First-principles data

crystal & symmetry & functional & remark & highest zone-center phonon frequency [cm⁻¹] \\
\hline
AgLiO & F$\bar{4}$3m & GGA-PBEsol & without LO-TO splitting & 262 \\